DFT results

zinc-blende GaAs, B_Ga–Cu_Ga, net charge -2 e / DFT-r2SCAN / Q_As (Bader, single atom at r = 4.1 Å from the defect centre) -0.59 e / Q_Ga (Bader, single atom at r = 4.4 Å from the defect centre) 0.65 e / q_Bader(Ga) averaged over 2 atoms 4.5 Å from the defect center 0.65 e / q_Bader(Ga) averaged over 2 atoms 5.2 Å from the defect center 0.65 e / q_Bader(Ga) averaged over 2 atoms 5.3 Å from the defect center 0.65 e